Computed values

PbTi3O7 (P2_1/m), +3% [010] uniaxial strain by B1WC → theoretical band gap 3.28 eV
C2H3AgClN (P2_1/m), at 1.5 GPa by r²SCAN+D3(BJ) → theoretical band gap 3.32 eV
wurtzite-derived ZnSiN2, +1.8% [100]/[010] shear strain by hybrid DFT (HSE06) → theoretical band gap 4.83 eV
PbZn4Se5 (I-4m2) by MS0 → theoretical band gap 1.22 eV
YCo2In (P6_3/mmc) by PBEsol+SOC → theoretical band gap 0.00 eV
Fe3CoPtNi7 (Pmmm), +0.5% biaxial strain in the (001) plane by hybrid DFT (HSE06) → theoretical band gap 0.00 eV
Mg3WN4 (C2/m) by HSEsol → theoretical band gap 2.92 eV
Cs4CdZnGe2 (C2/m) by SCAN+rVV10 → theoretical band gap 0.57 eV